Compound & Space group & System & expt. & Theory & Remark & Result \\
\hline
Ga4AlP5 & R3m, No. 160 & - & - & PET-OMat-S (machine-learned potential) & - & volume 20.9 Å³/atom \\
(010)-oriented PtPdSi2 surface & Pmn21, No. 31 & d_slab = 11.1 Å & - & DFT-PBEsol & - & surface energy 1.79 J/m2 \\
Li2GaAlO4 & C2/m, No. 12 & neutral aluminum vacancy defect (Vac_Al), 32-atom supercell & - & DFT (LDA) & - & net spin moment of the cell 3 μB; largest spin moment on one atom 0.350 μB \\
Os3RuP8 & C2/m, No. 12 & - & - & DFT-PBEsol & - & longitudinal speed of sound in a polycrystal 7.045 km/s; transverse speed of sound in a polycrystal 4.269 km/s; elastic Debye temperature 576.2 K \\
(001)-oriented Rh2Al9 surface & P21/c, No. 14 & d_slab = 8.6 Å & - & DFT (LDA) & - & density of states within about 0.2 eV of the Fermi level 0.393 states/eV per atom \\
InTe & I4/mcm & Se substituting for Te, under +1% of biaxial strain in the (001) plane, 25% Se & - & DFT-PBEsol & - & lattice constant a 8.416 Å; lattice constant c 6.898 Å; mean distance from the doped site to its 2 nearest neighbours 2.626 Å; change in volume per atom -1.636 % \\
AlTaCSi & R3m, No. 160 & substitutional germanium impurity at the silicon site (Ge_Si), site fraction 1/7 & - & DFT-PBE & - & lattice constant a 3.056 Å; lattice constant c 19.87 Å; mean distance from the doped site to its 12 nearest neighbours 2.931 Å; change in volume per atom 0.556 % \\
AgAlTe2 & R-3m & Bi substituting for Te, 1 in 14 & - & DFT (LDA) & - & substitution energy 1.15 eV \\
rock-salt HfN & Fm-3m, No. 225 & - & formation enthalpy = -88.2 kcal/mol, or -1.91 eV/atom (B1, 298 K) & PET-MAD-S 1.6 (machine-learned potential) & - & energy of formation -1.91 eV/atom \\
In5AlAs6 & P1, No. 1 & - & - & DFT (LDA) & - & calculated gap between filled and empty levels 0.030 eV \\
(001)-oriented rock-salt InN surface & Fm-3m, No. 225 & d_slab = 20.9 Å & bulk InN (P63mc): band gap = 0.7 eV (300 K, direct) & DFT (LDA) & - & calculated band gap 0.00 eV \\
WC-type MoP & - & - & - & DFT-PBEsol & doubtful: it includes the strain energy of another functional's geometry & energy of formation -0.76 eV/atom \\
HfNbVTiO8 & Pmmm, No. 47 & - & - & DFT-PBEsol & - & density 6.226 g/cm³; mean distance to the nearest neighbour 1.974 Å; lattice constant a 3.036 Å; lattice constant b 6.603 Å; lattice constant c 6.628 Å; mean distance from Nb to its 6 nearest neighbours 2.006 Å \\
ScBi3O4Se2 & Amm2, No. 38 & - & - & DFT-PBEsol & - & density 8.524 g/cm³; mean distance to the nearest neighbour 2.361 Å; lattice constant a 5.392 Å; lattice constant b 5.387 Å; lattice constant c 11.99 Å; mean distance from Bi to its 4 nearest neighbours 2.311 Å \\
CaSn3Se3S & Pm-3m & - & - & DFT-PBEsol & - & volume 25.5 Å³/atom \\
2H-VS2 & P63/mmc & sheet, 5 layers & - & PBE+D3(BJ) & - & mean distance to the nearest neighbour 2.347 Å; height between the outermost atoms 26.40 Å; mean spacing of the layers 5.850 Å \\